Simulation summary

[derived from r²SCAN and from Eliashberg theory (on PBEsol's linear response)] LiZrOsSn [F-43m]: thermodynamic critical field μ₀H_c(T = 0 K) = 73 mT
[DFT (PBEsol)] YbSn3 [Pm-3m]: thermodynamic critical field μ₀H_c(T = 0 K) = 0 mT